Calculated properties

crystal  symmetry  system  method  remark  result
2H-tungsten(IV) selenide  -  Ta_{W}-V_{Se} complex, polytype 2H, measured unit-cell dimensions, charge q = -1  r2SCAN  such values missed their lab check, which had only other elements  initial-state W 4f binding-energy shift from the perfect crystal (mean over 2 atoms 2.5 Å from the defect's centre) -0.48 eV; initial-state Se 3d binding-energy shift from the perfect crystal (mean over 2 atoms 2.6 Å from the defect's centre) -0.60 eV; initial-state Se 3d binding-energy shift from the perfect crystal (one atom 2.8 Å from the defect's centre) -0.73 eV; initial-state Se 3d binding-energy shift from the perfect crystal (mean over 2 atoms 3.4 Å from the defect's centre) -0.37 eV; initial-state W 4f binding-energy shift from the perfect crystal (mean over 2 atoms 3.5 Å from the defect's centre) -0.39 eV; initial-state Se 3d binding-energy shift from the perfect crystal (mean over 2 atoms 3.6 Å from the defect's centre) -0.55 eV
amorphous GaZnO_x (Ga/Zn = 1/5)  -  O atom (bonded to 4 Zn at 1.96 to 2.00 Å) (the lower in coupling of 2 such), quenched, defect-free, sample ID 4  r²SCAN with semicore states  such values missed their lab check; a learned potential made the glass  quadrupole coupling C_Q of ¹⁷O -1.69 MHz
gaseous Ni(CNMe)  -  name: (methyl isocyanide)nickel  binary-encounter-Bethe (BEB) theory on G0W0 levels//ωB97X-D3(BJ)  not checked against measurements  electron-impact ionization rate coefficient (Maxwellian electrons, kT = 2 eV) 1.9e-15 m³/s; electron-impact ionization rate coefficient (Maxwellian electrons, kT = 3 eV) 7.8e-15 m³/s; electron-impact ionization rate coefficient (Maxwellian electrons, kT = 5 eV) 3e-14 m³/s; electron-impact ionization rate coefficient (Maxwellian electrons, kT = 10 eV) 1.1e-13 m³/s
gas-phase TS for protolytic formation of WH₄F₂ from WH₃F₃ and H₂ with release of HF  -  singlet reaction channel  ωB97X-D3(BJ)  -  H-F distance (forming bond) 1.09 Å; H-F Mayer bond order (forming bond) 0.54
hydrogen-terminated germanium (111) with one Ge-H bond per top-layer atom  -  etch step (*Ge)GeH2Cl + HF(g) → *GeH + GeH2ClF(g) (HF breaking the last Ge-Ge back bond), cell area 1.25 nm²  HSE06-D3(BJ)//r²SCAN+rVV10 with a CCSD(T) cluster correction  r2SCAN+rVV10 missed its lab check on barriers  activation barrier (from the adsorbed state) 2.26 eV; transition-state energy (relative to the separated reactants) 2.02 eV; reverse barrier (from the adsorbed products) 2.02 eV
cubic Y2O3  Ia-3  F on O's site next to Hf on Y's site, charge -2, spin 1, on the Y site with 6 O at a mean 2.28 Å, about C1 symmetry, nucleus: O with 4 Y at 2.21 to 2.32 Å, 2.23 Å from the atom with the most spin  r²SCAN on HSE06 geometries  -  quadrupole coupling eQVzz/h of ¹⁷O 0.99 MHz; net spin on the atom (in its Voronoi cell) 0.068 electrons
GeS₂ glass  -  one Cl2 molecule, in the limiting constriction of one cell, whose centre lies 2.57 Å from the nearest atom of the undistorted network, shortest contact 2.83 Å for Cl···S  transition-state theory on r²SCAN+rVV10  not checked against measurements; a learned potential made the glass; for the intact gas, which may also react with the glass; uncertain by an order of magnitude or more; a real film may be far more permeable  log10 of the permeability in mol/(m s Pa) (that cell's, dilute gas, 200 °C) -22.6; log10 of the permeability in mol/(m s Pa) (that cell's, dilute gas, 400 °C) -20.5
initially bare 4H-SiC(11-20), after adsorbing 7.5 I per nm²  -  reaction I(g) → I(surface), 1.07 nm² cell  r²SCAN+rVV10  this method missed its lab check on metals  mean reaction energy (from zero up to this coverage) -2.23 eV